First-principles data

Compound; Symmetry; Method; E_form [eV per atom]
SrPbHfTiO6; Pmmm; PBE; -2.79